DFT results

MnPTe3, two-dimensional (2D) nanosheet by HSE06 hybrid DFT (remark: doubtful: this k-mesh is coarse for a metal) => workfunction 4.89 eV
Ga3N2P (space group P63mc), at 1.5 GPa by AM05 => atomic volume 14.1 Å³/atom
ZrHfSiGe (space group Pmm2) by DFT (PBEsol) => calculated density 8.573 g cm⁻³, avg. NN distance r_NN 2.716 angstrom, cell parameter a 3.904 angstrom, cell length b 7.548 angstrom, lattice parameter c 4.870 angstrom, average nearest-neighbor distance at the 12-coordinate Hf site 2.969 angstrom
Pb2SnNb3O9 (space group P-3m1), -2% [11-20] uniaxial strain by DFT (PBEsol) => calculated band gap E_g 0.00 eV
ZrWC (space group Pm) by PET-MAD-S 1.6 (machine-learned potential) => atomic volume 13.3 Å³/atom
Pb2ZrSnO6 (space group Cm), +1.2% biaxial strain parallel to (001) by DFT (PBEsol) => largest O–ligand distance in the first coordination shell 2.223 angstrom, (001) out-of-plane strain -1.007 %
ScBi2FeO6 (space group R3), -1.2% biaxial strain in the (0001) plane by DFT (PBEsol) => largest on-site spin moment 3.937 Bohr magnetons, strain energy per atom 3.687 meV atom⁻¹, direction-averaged in-plane stress σ_ip (positive for tension) -3.596 GPa
ordered W0.5Mo0.5S2 (space group Pm) by optB88-vdW => atomic volume 18.4 Å³/atom
K3TaO8 (space group I-42m) by DFT (PBEsol) (remark: doubtful) => direction-averaged hole mass m_h (harmonic mean) 3.646 m₀
HfSe2 (space group P2_1/c), -2% biaxial strain parallel to (100) by DFT (PBE) => cell parameter a 6.510 angstrom, cell length b 6.560 angstrom, lattice parameter c 6.562 angstrom, calculated density 8.074 g cm⁻³, avg. NN distance r_NN 2.644 angstrom, minimum first-shell distance around Hf 2.595 angstrom; vs expt.: unstrained HfSe2 (P-3m1): density 7.46 g/cm³
HfSiO4 (space group Cmmm) by RPBE => calculated direct gap E_g,dir 2.003 eV
AgCu5Sn2 (space group Pm), +3% biaxial strain parallel to (100) by DFT (PBEsol) => cell parameter a 7.101 angstrom, cell length b 4.432 angstrom, lattice parameter c 7.702 angstrom, calculated density 9.173 g cm⁻³, avg. NN distance r_NN 2.613 angstrom, minimum first-shell distance around Sn 2.638 angstrom